* MFM capacitor at V = 0 (film: Pca21 ZrO2 (001), both electrodes: Mo (110)), 8 cation planes thick, bcc Mo strained to fit the film, abrupt single-domain model, polarization counted from cubic fluorite, with 1/2 O removed and 1/2 N added for each outermost cation at its top interface, polarized away from the top interface: PBEsol on r2SCAN+rVV10 geometries (remark: the same calculation in HSE06 missed its lab check) electron barrier (interface that the polarization points away from) 1.06 eV, electron barrier (interface that the polarization points toward) 1.15 eV, hole barrier (interface that the polarization points away from) 2.77 eV, hole barrier (interface that the polarization points toward) 2.69 eV
* wurtzite Al0.86Sc0.14N(0001) capacitor with N-terminated MoN(0001) electrodes under short-circuit boundary conditions, 8-cation-layer monodomain film, minority cations ordered in zigzag chains, sharp interfaces, NiAs-structure MoN electrodes strained to the film lattice: PBEsol on r2SCAN+rVV10 geometries (remark: the same calculation in HSE06 missed its lab check; an electrode reconstructed; sensitive to spin) electron barrier (interface that the polarization points away from) 2.34 eV, electron barrier (interface that the polarization points toward) 3.01 eV, hole barrier (interface that the polarization points away from) 1.07 eV, hole barrier (interface that the polarization points toward) 0.40 eV